At the r²SCAN level, PtAl2 (Fm-3m) (CaF2 prototype, biaxial strain εxx = εyy > 0 with σzz = 0, z normal to (110)) shows a biaxial modulus (at small strain) of 195 GPa.
At the r²SCAN level, Ru (Fm-3m) (in biaxial tension in (111), equal strains in the plane, free along its normal) shows a biaxial modulus (at small strain) of 756 GPa.